Computed values

CH2 on clean W(110), coverage 0.88 per nm², intact
functional: vdW-DF2
shortest adsorbate–surface C–W distance: 2.27 Å